Calculated properties

With r2SCAN meta-GGA, we obtain for a rhombohedral neodymium magnesium titanate(01-15) slab (space group R-3) a surface energy per unit area of 1.41 J/m^2.